Simulation summary

Al4Ag6SrGe2O12 (#8) by r2SCAN meta-GGA -> polarised reflectance contrast ΔR at 633 nm 33 points, avg. imaginary dielectric constant from band-to-band transitions (800–2500 nm) 0.0, average 700–1350 nm optical absorption per particle volume for a small spherical nanoparticle in water 34.2 μm² per μm³, average 400–700 nm optical absorption per particle volume for a small spherical nanoparticle in water 8.5 μm² per μm³
WTaTiScC4 (#160) by DFT (PBEsol) -> bulk modulus K 287 GPa
TaBi3O7 (#63) by r²SCANh -> magnetization M 0.00 Bohr magnetons per atom
CuMo2O7 (P2/c) by HSE06, on the structure from r²SCAN+U -> optical permittivity ε_opt 3.61
Ga3Ti (#139) by r2SCAN meta-GGA -> mean atomic volume 15.4 Å^3/atom
Ti3Al2MgO10 (#38) by r2SCAN meta-GGA (remark: without LO-TO splitting) -> top zone-centre optical mode 833 cm⁻¹
Ir2Sr3O8 (#190) by r2SCAN meta-GGA -> mean atomic volume 14.2 Å^3/atom
NbLiO3 (#146) by HSE06, of the electrons alone, at long wavelengths -> n_max − n_min 0.082, index of refraction 2.146 [observed: NbLiO3 (R3c): size of the birefringence 0.09 (single crystal, at 589 nm), refractive index 2.21 (at 1550 nm)]
ScY2Rb3Se2S4 (#164) by r2SCAN meta-GGA -> bulk modulus K 45 GPa
TiSrTl2Se4 (#18) by HSE06 hybrid DFT -> calculated smallest direct band-gap energy Eg,dir 2.49 eV, calculated band gap including spin-orbit coupling 2.16 eV
BaPr2Se3 (P-3m1), (10-12) surface by r²SCAN+rVV10 -> work function 2.23 eV
SnAg2Mg (211) surface (#225) by r2SCAN meta-GGA -> surface energy γ 0.48 J/m^2